First-principles data

Calculations on BaYFeNiO$_{5}$ (P4mm) with PBEsol (remark: doubtful) yield a magnetization M of 0.32 μB per atom. With PET-MAD-S 1.6+D3(BJ) (machine-learned potential), we obtain for CdAs$_{2}$S$_{4}$ (R-3m) a heat of formation of -0.33 eV per atom.